Computed values

Within r²SCAN+rVV10, monoclinic (NH4)2SrFe(CN)6·2H2O (#15) is found to have a zz component of the O electric-field-gradient tensor in its principal axis system of -14.6 ×10²¹ V/m², an O-site field-gradient asymmetry parameter of 0.78, an O quadrupolar coupling magnitude of 9.02 MHz and a frequency of the uppermost O NQR line of 2.47 MHz.
Within r²SCAN+U shifted to the HSE06 gap, triclinic Cr2 Cs1 Ni1 O8 (#2) is found to have a theoretical E_onset − Eg of 0.08 eV, a direct absorption edge (α = 10 μm⁻¹) of 2.39 eV, an α_dir(589 nm) of 2.0 per μm and a photovoltaic efficiency limit of a 0.5 μm film from direct optical transitions of 19.6 %.
Within r²SCAN+U shifted to the HSE06 gap, Rb3Tl3CoF8 (R-3m) is found to have an ordinary-ray index of refraction at a wavelength of 589 nm of 1.70 and a refractive index at 589 nm for light polarized along c of 1.68.
Within r²SCAN+rVV10, orthorhombic Ca3 In2 Sb4 (#58) is found to have a ΔE(VB1–VB2) of 0.05 eV.
monoclinic Fe1 In1 Y1 (#12) was studied in r2SCAN, where its Fe–Fe nearest-neighbor distance equals 2.35 Å, its minimum Fe–In interatomic distance equals 2.70 Å and its minimum Y–Fe interatomic distance equals 2.92 Å.
Ag2PbZrCl8 (P-1) was studied in r²SCAN+rVV10, where its Bader volume averaged over Ag sites equals 21.4 Å^3, its Bader volume averaged over Pb sites equals 24.5 Å^3, its Bader volume averaged over Zr sites equals 11.7 Å^3 and its Bader volume averaged over Cl sites equals 28.9 Å^3.
Within r²SCAN+rVV10, KLi2YI6 (R3) is found to have a number of 3p electrons per potassium atom in filled states of 6.0, a potassium 3p band centre (filled states only, valence band top at zero) of -12.55 eV, a number of 4d electrons per yttrium atom in filled states of 1.7, a number of 5p electrons per iodine atom in filled states of 5.5 and an iodine 5p band centre (filled states only, valence band top at zero) of -1.19 eV.
tetragonal Ca1 Ge4 Rh4 Y1 (#123) was studied in r2SCAN, where its optical reflectivity R at 450 nm equals 41 %, its optical reflectivity R at 550 nm equals 48 %, its optical reflectivity R at 633 nm equals 52 % and its optical reflectivity R at 650 nm equals 53 %.